DFT results

near-interface oxygen vacancy in a-HfO2/a-In3GaZn2O8, d = 6.6 Å from interface 2 into a-In3GaZn2O8, first shell 1 Ga / 1 In / 1 Zn | HSE06 (remark: one site in one model; a metastable level; the defect moves or rebonds away from this site; a nearby site is lower; a lower state of another sort isn't counted; this method missed its lab check) | transition level above valence band of amorphous In3GaZn2O8 (+1/0): 1.12 eV | transition level below conduction band of amorphous In3GaZn2O8 (+1/0): 1.15 eV | transition level above valence band of amorphous HfO2 (+1/0): 1.34 eV | transition level below conduction band of amorphous HfO2 (+1/0): 4.21 eV